DFT results

When the etch step (*Ge)2(*GeH)Ge(CH3) + HF(g) → (*Ge)2GeF(CH3) + *GeH2 (HF breaking the Ge-Ge dimer bond) on Ge(100)-(2×1):H with one H per dimer atom (1.28 nm² surface cell) is calculated with r²SCAN+rVV10, the Ge-F distance at the transition state (a bond that the reaction forms) is 2.32 Å, the Ge-H distance at the transition state (a bond that the reaction forms) is 2.02 Å, the F-H distance at the transition state (a bond that the reaction breaks) is 1.01 Å and the Ge-Ge distance at the transition state (a bond that the reaction breaks) is 3.50 Å.